First-principles data

The S 2p core level of wurtzite-stannite copper cadmium germanium sulfide (reference: 2H-TaS2, in space group 194) was studied in r2SCAN, where its core-level binding energy referenced to the VBM equals 162.24 eV, its chemical shift of the core level equals 1.43 eV, its ΔBE (initial-state contribution) equals 0.96 eV and its final-state part of the XPS binding energy shift equals 0.46 eV.

Within HSE06, the V 2p3/2 core level of triclinic magnesium pyrovanadate is found to have a core-level binding energy referenced to the VBM of 514.22 eV.

Within HSE06, the In 3d5/2 core level of MgInMoO4 in Imma, orthorhombic is found to have a core-level binding energy referenced to the VBM of 441.39 eV.

The Si 2p3/2 core level of Si2(CN2)N2 in Aea2, orthorhombic was studied in HSE06, where its core-level binding energy referenced to the VBM equals 99.58 eV.

Within r2SCAN, the Zn 2p core level of ordered Mg0.5Zn0.5Se in I-42d, tetragonal (reference: zinc, in space group 194) is found to have a core-level binding energy referenced to the VBM of 1020.90 eV, a chemical shift of the core level of -0.90 eV, a ΔBE (initial-state contribution) of -2.17 eV and a final-state part of the XPS binding energy shift of 1.27 eV.

Within HSE06, the Hf 4f7/2 core level of Hf3ZrO8 in I-42m is found to have a core-level binding energy referenced to the VBM of 13.50 eV.

Within r2SCAN, the S 2p core level of 1T-platinum disulfide in P-3m1, trigonal (reference: 2H-TaS2, in space group 194) is found to have a core-level binding energy referenced to the VBM of 161.67 eV, a chemical shift of the core level of 0.86 eV, a ΔBE (initial-state contribution) of 0.99 eV and a final-state part of the XPS binding energy shift of -0.12 eV.

The N 1s core level of baddeleyite-type tantalum oxynitride (reference: TiN, in space group 225) was studied in r2SCAN, where its core-level binding energy referenced to the VBM equals 394.70 eV, its chemical shift of the core level equals -2.47 eV, its ΔBE (initial-state contribution) equals -3.08 eV and its final-state part of the XPS binding energy shift equals 0.61 eV.

Within HSE06, the Si 2p3/2 core level of gamma-Y2Si2O7 in P21/c is found to have a core-level binding energy referenced to the VBM of 98.33 eV.

Within r2SCAN, the Si 2p core level of Sr3SiO5 (tristrontium silicate) in P4/ncc, tetragonal (reference: silicon, in space group 227) is found to have a core-level binding energy referenced to the VBM of 99.65 eV, a chemical shift of the core level of 0.86 eV, a ΔBE (initial-state contribution) of -1.25 eV and a final-state part of the XPS binding energy shift of 2.11 eV.

The P 2p3/2 core level of CuPt-ordered In0.5Ga0.5P was studied in HSE06, where its core-level binding energy referenced to the VBM equals 128.00 eV.

The Li 1s core level of Li2SrGeS4 in I-42m (reference: lithium, in space group 229) was studied in r2SCAN, where its core-level binding energy referenced to the VBM equals 54.30 eV, its chemical shift of the core level equals -0.40 eV, its ΔBE (initial-state contribution) equals -2.27 eV and its final-state part of the XPS binding energy shift equals 1.87 eV.

The O 1s core level of Ba3W2O9 in R-3c, rhombohedral was studied in HSE06, where its core-level binding energy referenced to the VBM equals 526.60 eV.

The Nb 3d core level of R-Nb2O5 in C2/m (reference: niobium, in space group 229) was studied in r2SCAN, where its core-level binding energy referenced to the VBM equals 204.97 eV, its chemical shift of the core level equals 2.67 eV, its ΔBE (initial-state contribution) equals 0.77 eV and its final-state part of the XPS binding energy shift equals 1.89 eV.

Within HSE06, the O 1s core level of ordered In0.5Ga1.5O3 in P-1, triclinic is found to have a core-level binding energy referenced to the VBM of 526.87 eV.

Within HSE06, the Sr 3d5/2 core level of SrGd2O4 in Pnma is found to have a core-level binding energy referenced to the VBM of 129.70 eV.

The V 2p3/2 core level of Ba2VO(PO4)2 in C2/c was studied in HSE06, where its core-level binding energy referenced to the VBM equals 513.39 eV.

The Ba 3d core level of Ba4HfTi3O12 in I4mm (reference: barium, in space group 229) was studied in r2SCAN, where its core-level binding energy referenced to the VBM equals 777.49 eV, its chemical shift of the core level equals -3.01 eV, its ΔBE (initial-state contribution) equals -4.76 eV and its final-state part of the XPS binding energy shift equals 1.75 eV.

The S 2p3/2 core level of Sc2SeS2 in Immm, orthorhombic was studied in HSE06, where its core-level binding energy referenced to the VBM equals 159.98 eV.

Within r2SCAN, the Zn 2p core level of CdZn2S3 in Cc, monoclinic (reference: zinc, in space group 194) is found to have a core-level binding energy referenced to the VBM of 1020.88 eV, a chemical shift of the core level of -0.92 eV, a ΔBE (initial-state contribution) of -2.16 eV and a final-state part of the XPS binding energy shift of 1.24 eV.

The V 2p core level of kagome-staircase nickel orthovanadate (reference: vanadium, in space group 229) was studied in r2SCAN, where its core-level binding energy referenced to the VBM equals 514.55 eV, its chemical shift of the core level equals 2.45 eV, its ΔBE (initial-state contribution) equals 1.10 eV and its final-state part of the XPS binding energy shift equals 1.36 eV.

Within r2SCAN, the Ta 4f core level of Ag3TaS4 in P-43m (reference: tantalum, in space group 229) is found to have a core-level binding energy referenced to the VBM of 23.99 eV, a chemical shift of the core level of 2.39 eV, a ΔBE (initial-state contribution) of 1.32 eV and a final-state part of the XPS binding energy shift of 1.07 eV.

The Bi 4f core level of Bi3CuO6 in P2/m, monoclinic (reference: bismuth, in space group 166) was studied in r2SCAN, where its core-level binding energy referenced to the VBM equals 157.22 eV, its chemical shift of the core level equals 0.22 eV, its ΔBE (initial-state contribution) equals -0.79 eV and its final-state part of the XPS binding energy shift equals 1.01 eV.

Within r2SCAN, the S 2p core level of Ag2SiS3 in P2_1/c, monoclinic (reference: 2H-TaS2, in space group 194) is found to have a core-level binding energy referenced to the VBM of 161.55 eV, a chemical shift of the core level of 0.74 eV, a ΔBE (initial-state contribution) of 0.01 eV and a final-state part of the XPS binding energy shift of 0.72 eV.